First-principles data

## gaseous Al(iBu)Cl2⁻, doublet, anion of: dichloro(isobutyl)aluminium
ωB97X-D3(BJ) results
Al–C interatomic distance (central atom to ligand): 2.001 Å
Al–Cl interatomic distance (central atom to ligand): 2.219 Å
smallest carbon–aluminum–chlorine angle: 108 deg
largest ∠C–Al–Cl: 109 deg
Cl-Al-Cl bond angle: 106 deg

## the transition state of the gas-phase ligand exchange Pt(MeCp)(CH3)3 + AlH(CH3)2 → PtH(MeCp)(CH3)2 + Al(CH3)3, singlet path, step 2 of 2
ωB97X-D3(BJ) results
d(Al–C) for the bond formed by the reaction: 2.00 Å
aluminum-carbon bond order from Mayer analysis for the bond that the reaction forms: 0.93

## gaseous AlMe2Cl(AsH3)
PBE0-D3(BJ) results
Al-C bond length (central atom to ligand): 1.953 Å
Al-Cl bond length (central atom to ligand): 2.152 Å
Al-As bond length (central atom to ligand): 2.681 Å
central Al atomic charge from intrinsic atomic orbitals: 0.96 e
central-atom Al charge from Bader charge analysis: 2.32 e

## the reactant complex of the gas-phase protolysis Al(CH3)2Cl + HCOOH → Al(HCOO)(CH3)Cl + CH4, singlet
ωB97X-D3(BJ) results
Al–C distance (bond broken in the reaction): 1.95 Å
Mayer bond index of the Al-C bond that the reaction cleaves: 1.08
H–O distance (bond broken in the reaction): 1.01 Å
Mayer bond index of the H-O bond that the reaction cleaves: 0.83
d(Al–O) for the bond formed by the reaction: 1.94 Å
aluminum-oxygen bond order from Mayer analysis for the bond that the reaction forms: 0.50